{"compound": "O₆SnSr₂Ti", "space_group": "#87", "system": "(001) plane strained biaxially by -1.2%", "method": "DFT (r2SCAN)", "calculated band gap [eV]": 3.38}
{"compound": "Br₈Pb₃Sn", "space_group": "#187", "method": "DFT (LDA)", "calculated E_g (direct) [eV]": 2.381}
{"compound": "Lu9V10Ge10", "space_group": "Immm", "method": "DFT-PBE", "max. atomic spin moment m_s [μB]": 0.000}
{"compound": "AlBiPd₂V₄", "space_group": "#8", "method": "DFT-PBEsol", "average of the 12 shortest interatomic distances from the V site [angstrom]": 2.803}
{"compound": "GaInSe₃", "space_group": "#194", "method": "DFT-PBE", "frequency of the lowest Γ-point optical mode (negative values denote imaginary frequencies) [1/cm]": -117.5}
{"compound": "Co₂KZn₉", "space_group": "#191", "system": "pressure: 6 GPa", "method": "DFT (r2SCAN)", "mass density [g/cm^3]": 7.202, "mean nearest-neighbour (NN) spacing [angstrom]": 2.478, "minimum first-shell coordination distance d_min of K [angstrom]": 2.740, "maximum first-shell bond length around potassium [angstrom]": 4.255, "(V − V_0)/V_0 [%]": -17.34}
{"compound": "BaGaLiP₂", "space_group": "#119", "system": "uniaxial strain ε = +1% along [001]", "method": "PBE+D3", "electron band mass [m₀]": 0.32}
{"compound": "Al₂AsInP₂", "space_group": "#156", "method": "PET-OMat-S (machine-learned potential)", "elastic stiffness c44 [GPa]": 33.26, "Hill-averaged Poisson ratio": 0.268, "H_V (empirical estimate) [GPa]": 5.678, "aggregate compressional wave velocity V_P [km s⁻¹]": 5.738, "transverse elastic wave velocity in the polycrystal [km s⁻¹]": 3.232, "elastic Debye temperature θ_D [K]": 373.8}
{"compound": "Hf₃O₈V", "space_group": "#12", "method": "DFT-PBEsol", "max. atomic spin moment m_s [μB]": 0.980}
{"compound": "AuGa₂Sc", "space_group": "#225", "method": "DFT-PBEsol", "E_f [eV/atom]": -0.46}
{"compound": "Au2BiScO4", "space_group": "P-3m1", "system": "+1.5% biaxial strain in the (0001) plane, other dimensions held", "method": "DFT (r2SCAN)", "total energy per atom referenced to zero strain [meV per atom]": 4.191, "⟨σ_∥⟩ (tension positive) [GPa]": 3.072}
{"compound": "O₂V", "space_group": "#26", "system": "(001)-plane biaxial strain: +4.5%, cell clamped out of plane", "method": "DFT-PBE", "remark": "not the ground state", "net magnetic moment μ [μB/atom]": 0.00}
{"compound": "MoReTe₄", "space_group": "#12", "system": "uniaxial strain ε = -1.2% along [010]", "method": "rev-vdW-DF2", "a-axis lattice constant [angstrom]": 29.39, "lattice constant b [angstrom]": 3.376, "cell length c [angstrom]": 6.254, "mass density [g/cm^3]": 8.634, "mean nearest-neighbour (NN) spacing [angstrom]": 2.702, "minimum first-shell coordination distance d_min of Re [angstrom]": 2.660}
{"compound": "AgCuIn₄", "space_group": "#97", "method": "DFT-PBEsol", "a-axis lattice constant [angstrom]": 6.775, "cell length c [angstrom]": 5.345, "mass density [g/cm^3]": 8.536, "mean nearest-neighbour (NN) spacing [angstrom]": 2.812, "minimum first-shell coordination distance d_min of Cu [angstrom]": 2.673, "maximum first-shell bond length around copper [angstrom]": 2.881}
{"compound": "ordered CsI₀.₅Br₀.₅", "space_group": "#225", "method": "SevenNet-l3i5 (machine-learned potential)", "aggregate compressional wave velocity V_P [km s⁻¹]": 1.866, "transverse elastic wave velocity in the polycrystal [km s⁻¹]": 0.881, "elastic Debye temperature θ_D [K]": 82.07}
{"compound": "Mo₆NiSe₈", "space_group": "#148", "method": "DFT-PBE", "net magnetic moment μ [μB/atom]": 0.05}
{"compound": "Cd₅S₅SeZn", "space_group": "#3", "system": "uniaxial strain ε = -1.5% along [001]", "method": "DFT (r2SCAN)", "electron band mass [m₀]": 0.15}
{"compound": "BeCd2HgTe4", "space_group": "Pmm2", "method": "DFT-PBEsol", "K_0 [GPa]": 45}
{"compound": "Al₃B₂N₆Y", "space_group": "#156", "method": "DFT-PBE", "remark": "doubtful: it relaxed to a cell whose proportions differ from the given one's by over 8%", "mean atomic volume [Å³ per atom]": 11.6}
{"compound": "Al₂S₅Zn₂", "space_group": "#164", "method": "PBE+D3(BJ)", "E_f [eV/atom]": -0.90}
{"compound": "KLaO₆Ti₂", "space_group": "#225", "method": "MACE-MPA-0 (machine-learned potential)", "E_f [eV/atom]": -3.15}
{"compound": "NaTl-type CdLi", "method": "DFT (LDA)", "near-Fermi-level density of states (DOS, window half-width ≈ 0.2 eV) [states/eV per atom]": 0.328, "Fermi-surface average of v_F [10⁵ m/s]": 10.29}
{"compound": "AlGa₂InSb₄", "space_group": "#25", "system": "(100) plane strained biaxially by -0.75%", "method": "DFT-PBEsol", "mean atomic volume [Å³ per atom]": 29.9}
{"compound": "Ag₇Cu₅SbSn₃", "space_group": "#25", "system": "sheared by +2.25% between the [001] and [010] axes", "method": "SevenNet-l3i5 (machine-learned potential)", "total energy per atom referenced to zero strain [meV per atom]": 0.178, "shear stress [GPa]": 0.135}